DFT results

Within r2SCAN+D3(BJ), a neutral Hf vacancy (site 2 of 4) in Hf4ZrSe5Te5 in P3m1 (45-atom cell, from the pure elements) is found to have a defect formation energy of 5.2 eV.

Within AM05, the (11-20) surface plane of Zn3CdMgTe5 in R3m, no. 160 (6.6 Å film) is found to have an electron affinity of 3.3 eV.

Within r2SCAN, the (110) surface of Cu2CdSiS2Se2 in Fmm2 (11.1 Å film) is found to have an ionization energy of 5.6 eV.

Within PBEsol, the (10-11) surface plane of Ga2Fe3 in R-3m, no. 166 (4.2 Å film) (remark: doubtful) is found to have a spin polarisation near the Fermi level of -50.37 %.

Sulfur-site phosphorus (site 3 of 3) in SnTiS2Se2 in Cm, no. 8 (1 in 12) was studied in r2SCAN, where its substitution energy equals 1.7 eV.

Within r2SCAN, oxygen-site arsenic (site 2 of 4) in titanium dioxide(B) (1 in 24) is found to have a net spin moment of the cell of 1 μB.

Within HSE06, the (010) surface of W3Mo2Ni in Amm2 (9.7 Å film) is found to have a work function of 4.1 eV.

Cobalt-site nickel (site 2 of 2) in Co3RuSi8 in Fmmm, no. 69 (1 in 6) was studied in LDA, where its density of states within about 0.4 eV of the Fermi level equals 0.397 states/eV per atom.